DFT results

At the B2GP-PLYP-D3(BJ)//ωB97X-D3(BJ) level, the gas-phase dissociation MoO2Br → MoO2 + Br (remark: not checked against measurements) shows a ΔE_diss(0 K) of 4.06 eV.

At the PBE0-D3(BJ) on r2SCAN+rVV10 geometries level, the reaction Si-C + HBr → Si-Br + H-C of one molecule with one Si-C bond in hydrogenated amorphous silicon carbonitride (a-SiCN:H, 39 at.% H, Si₃₆N₂₂C₂₈H₅₄ cell) (scissile bond of 1.92 Å chosen to give a low-energy transition structure, attacked Si center bearing 2 N and 2 C, departing C bearing 1 H and 3 Si, angled 93°, 102° and 146° from that bond) (remark: the same calculation in r2SCAN+rVV10 missed its lab check on reaction energies; the glass is a bond-switching model) shows a reaction energy ΔE referenced to the isolated molecule and the bare glass, negative if favorable of -1.15 eV.

According to optB88-vdW//rev-vdW-DF2, CH₃CH(CH₃)NCHCHNC(CH₂)CH₃ adsorbed on the Al/Ni-terminated NiAl(110) surface (remark: the same calculation in rev-vdW-DF2 missed its lab check) has a ΔE_ads (negative for stable adsorption) of -2.44 eV and a formation energy w.r.t. CH₄(g) + NH₃(g) + H₂(g) of 7.04 eV.

At the HSE06 (partly with r2SCAN force constants) + T-matrix and Boltzmann transport level, As_Sn in tetragonal rutile tin dioxide (charge state +1, free-carrier scattering neglected, defect concentration 1 × 10²⁰ cm⁻³, directionally averaged) (remark: the same calculation in r2SCAN missed its lab check on dopants that give free carriers; the defect's scattering is probably a little low) shows a lattice thermal conductivity at 300 K with defect scattering from force-constant changes only of 42.1 W/(m·K).

At the r2SCAN+rVV10 level, the band of the N-H stretch of weakly hydrogen-bonded NH bonded to two Si (one mode per cell) at the reacting site before the step N-MoF5* + NH3 → N-MoF4(NH2)* + HF (earlier: MoF6 binds at N-H and loses F as HF; one surface proton had also moved) on β-Si3N4(0001) with 6.0 NH2 and 6.0 NH per nm² (1.5 nm² cell) shows a d_avg of the bonds involved in the stretching mode of 1.023 angstrom, an interatomic force constant along the bond axis, from the Cartesian Hessian of 37.3 eV/Å² and a dHB(H···N) of 2.21 angstrom.

According to rev-vdW-DF2, benzotriazole adsorbed on bare θ-TaN(0001), ending in Ta (coverage 1.12 per nm², intact) (remark: the same calculation in r2SCAN+rVV10 missed its lab check; the surface is metastable, as it has a lower form) has a binding energy to the surface (negative if bound) of -4.88 eV.

According to PBEsol + Landauer transport, Cl at the Σ7 (111) twist grain boundary in fcc Cu (substituted for Cu, areal solute concentration 0.86 atoms/nm²) (remark: the same calculation in r2SCAN missed its lab check on pure metals' clean boundaries; the solute changed the boundary's structure; may not be converged) has a solute-induced increase in specific grain boundary resistance of 0.068 fΩ m², a resistance–area product (RA) of 0.174 fΩ m², an electron reflection coefficient R (mean) of 16.3 % and a Landauer G/A of 0.9335 ×10¹⁵ S/m².

According to RPBE//rev-vdW-DF2, P(ads) on RhAl(110), Al/Rh-terminated (remark: the same calculation in rev-vdW-DF2 missed its lab check) has a formation energy w.r.t. PH₃(g) + H₂(g) of -0.51 eV.

At the transition-state theory on ωB97M-V//r2SCAN+rVV10 level, HfCl4 adsorbed on a full inhibitor layer of (dimethylamino)trimethylsilane (bound by SiMe3(NMe2) + H* → SiC3H9* + C2H7N; 3.4 per nm²), less one molecule per cell, on a-TiO₂ with an OH site density of 4.1 sites/nm² (surface cell area 1.46 nm², p = 10 Pa) (remark: not checked against measurements; one patch of a glass that a learned potential made; with estimated vibrations) shows a log10 of the equilibrium fractional coverage of the molecular (non-dissociated) precursor state at 250 °C, ignoring its reactions of 0.0.

At the transition-state theory on optB88-vdW//r2SCAN+rVV10 level, TaCl5 adsorbed on a-SiO₂ with an OH site density of 4.1 sites/nm² (surface cell area 1.45 nm², p = 10 Pa) (remark: not checked against measurements; one patch of a glass that a learned potential made; the slab has a lower form) shows a log10 of the equilibrium fractional coverage of the molecular (non-dissociated) precursor state at 250 °C, ignoring its reactions of -3.1.

According to ωB97M-V//r2SCAN+rVV10, the reaction Ni(acac)2* + 2 H* (on O) → Ni vacancy holding 2 H + Ni(acac)2(g) at a top Ni atom (originally bonded to 5 O) on bare NiO(100) (1.38 nm² cell) (remark: not checked against measurements; another spin state is close in energy; crowded by its periodic images) has an energy change on desorption of the etch product of 3.05 eV.

According to ωB97M-V//ωB97X-D3(BJ), the dissociation of CoBr(CO)₃⁻ into Co(CO)₃⁻ and Br in the gas phase (remark: not checked against measurements; far from the other functionals; the double hybrid and the other functionals disagree) has a 0 K dissociation energy of 3.54 eV.

At the PBEsol on r2SCAN+rVV10 geometries level, a free-standing (100) slab of polar orthorhombic (Pca21) Hf₀.₅Zr₀.₅O₂ with 6 cation layers (slab with 1 additional O per side in a 26 Å² cell forming surface peroxide, c as the polar axis, Hf planes alternating with Zr planes) (remark: not checked against measurements) shows a surface energy σ (mean of both faces, relative to the crystal and free O2 at 0 K) of 1.49 J/m^2, a relative energy (references: bulk monoclinic P21/c and free O₂, 0 K) of 451.3 meV per cation, a relative energy of the parent bulk polymorph, referenced to bulk monoclinic P21/c of 55.2 meV per cation, an energy change on O₂ uptake by the bare film to form peroxide, per oxygen atom added (negative if favored) of -0.081 eV and an electron potential energy in vacuum outside the positive polar surface minus that outside the negative one of -0.17 eV.

According to HSE06-D3(BJ)//r2SCAN+rVV10, the reaction Zr* + F* + SiCl4(g) → ZrCl* + SiFCl3(g) at a top Zr atom (originally bonded to 6 F) on amorphous ZrF4 (1.39 nm² cell) (remark: not checked against measurements; one site of one small amorphous model) has a ligand-uptake reaction energy of -0.25 eV.

According to HISS, the Ga_Si-V_Si associate in zinc-blende SiGe (ordered-alloy cell, N↑ − N↓ equivalent to 1 μB with defect charge 0 and 0 μB with defect charge -1) (remark: the same atoms are lower as another defect; the spin is unsure; may be a broken-symmetry spin state; one vibration describes it poorly; such barriers missed their lab check, and real ones can be far lower) has a Marcus barrier for electron capture in charge state 0 of 0.58 eV.

According to RPBE//rev-vdW-DF2, the reaction MoH2Cp2(g) + 2 SiH3CH3(g) → MoSi2(s) + 6 C2H2(g) + 6 H2(g) (remark: this method missed its lab check, putting depositions too far uphill) has a ΔE_rxn (electronic) of 12.05 eV, a free energy of reaction, ΔGr, at 200 °C and a partial pressure of 1 bar for each gas of 5.03 eV, a free energy of reaction, ΔGr, at 300 °C and a partial pressure of 1 bar for each gas of 3.77 eV and a free energy of reaction, ΔGr, at 400 °C and a partial pressure of 1 bar for each gas of 2.50 eV.